revTPSS run on Sn3Si5 in Pm finished: calculated gap between filled and empty levels = 0.000 eV
r2SCAN run on In6Ga2PAs7 in Pm, Mg substituting for Ga (next to 3 As and 1 P), 1 in 4 finished: lattice constant a = 5.986 Å, lattice constant b = 4.223 Å, lattice constant c = 17.01 Å, mean distance from the doped site to its 4 nearest neighbours = 2.586 Å, change in volume per atom = 0.912 %
PBE run on Sr2TlAsI2 in P-6m2, neutral As-on-Tl antisite, (0001) biaxial strain ε = +0.75% (indexed on the ordered crystal's axes), 24 atoms per cell (remark: doubtful: the moment doesn't fit the electron count, so bands are partly filled on this k-mesh) finished: net spin moment of the cell = 2.223 μB, largest spin moment on one atom = 0.923 μB
PBEsol run on Ba2TiSnO6 in P4mm, Ni-on-Sn substitution, 1 in every 4 substituted (remark: doubtful) finished: substitution energy = 4.32 eV
r2SCAN+D3(BJ) run on HfZrO4(100) in Pmmn, 7.2-Å-thick slab finished: ionization energy = 6.11 eV
PBE+D3 run on InGaSe2 in P3m1, sheet, number of layers: 1 (remark: doubtful) finished: electron affinity = 4.25 eV
PBE+D3 run on In2Ga4As3N3 in Cm finished: formation energy = -0.14 eV/atom
PBEsol run on Sn3SSeTe(11-20) in P3m1, 6.4-Å-thick slab (remark: doubtful: the gap is so narrow that the bands may be crossed or inverted) finished: calculated band gap = 0.14 eV
PBEsol run on Hf2ZrTiO8 in C222 finished: formation energy = -3.48 eV/atom
rev-vdW-DF2 run on orthorhombic GeS in Pnma, sheet, 1 layer finished: formation energy = -0.27 eV/atom
PBEsol run on YLuSc2O6 in R3 finished: formation energy = -3.56 eV/atom
PBE run on Sn5SiGe6 in P31m, neutral Ge vacancy defect (site 1 of 3), 36-atom host supercell finished: mean outward shift of the defect site's first shell of neighbours = -0.234 Å, largest shift of a host atom = 0.394 Å
LDA run on MgZnO2(11-20) in R-3m, 7.6-Å-thick slab finished: electron affinity = 4.59 eV
PBE+D3(BJ) run on Bi4SSe5 in Pm, sheet, 2 layers thick finished: cleavage energy = 0.39 J/m2
PBE run on La3ScIn2 in P-3m1, (10-10) surface, 14.4 Å film finished: mean distance to the nearest neighbour = 3.263 Å, distance between the film's outermost nuclei = 12.64 Å, shortest distance between two atoms = 3.163 Å
PBE+D3(BJ) run on Al4TeSeS2 in P3m1, Sn-on-Al substitution (site 3 of 4), 1 in every 16 substituted finished: lattice constant a = 3.723 Å, lattice constant c = 16.13 Å, mean distance from the doped site to its 4 nearest neighbours = 2.759 Å, change in volume per atom = -0.338 %
LDA run on GaAl2P3(100) in I-4m2, 7.7-Å-thick slab finished: calculated band gap = 1.22 eV
PBE run on YAlPAs in Pmm2 finished: calculated widest gap near the Fermi level = 0.569 eV, calculated gap between filled and empty levels = 0.569 eV
PBEsol run on Sc2Ge2Se5 in P-3m1, sheet, 2 layers thick finished: calculated smallest direct gap = 0.786 eV
PBEsol run on Al2PN, sheet finished: lattice constant a = 3.486 Å, mean distance to the nearest neighbour = 1.921 Å, height between the outermost atoms = 0.000 Å, mean distance from N to its 3 nearest neighbours = 1.853 Å, mean distance from P to its 3 nearest neighbours = 2.210 Å
PBE run on Cd5STe4 in Cm, In substituting for Cd (site 4 of 5), 1 in 15 (remark: doubtful) finished: substitution energy = 0.73 eV
PBE run on β-Sn in I41/amd, (110) surface, 10.3 Å film finished: density of states within about 0.2 eV of the Fermi level = 0.531 states/eV per atom
PBEsol+U run on CaCdMo2O8 in I-4, Ta-on-Mo substitution (site 2 of 2), 1 in every 4 substituted finished: net spin moment of the cell = 1 μB, largest spin moment on one atom = 0.132 μB
PBE run on HfPdSi in Pnma, (010) surface, 3.9 Å film finished: surface energy = 1.89 J/m2